Computed values

formula	space group	method	remark	formation enthalpy [eV/atom]
MnFe$_6$ intermetallic	C2/m, monoclinic	LDA	not the ground state; doubtful: it includes the strain energy of another functional's geometry	-0.1
β-Ti3Au	Pm-3n	MACE-MPA-0 (machine-learned potential)	-	-0.4
MoRh$_3$Al$_2$ intermetallic	P4/mmm, tetragonal	MACE-MPA-0 (machine-learned potential)	-	-0.8
Ag4Hf2Se5S	Pm	PET-OMat-S (machine-learned potential)	-	-0.7
MnPtPd2	P4/mmm	WC	doubtful: it includes the strain energy of another functional's geometry	-0.2
D1a WNi$_4$	-	SevenNet-l3i5 (machine-learned potential)	-	-0.1
Ru$_2$RhNi$_2$Ga$_5$ intermetallic	R$\bar{3}$m, rhombohedral	r2SCAN-L	doubtful: it includes the strain energy of another functional's geometry	-0.4
KCdN$_3$O$_6$	R3, rhombohedral	vdW-DF-cx	-	-0.9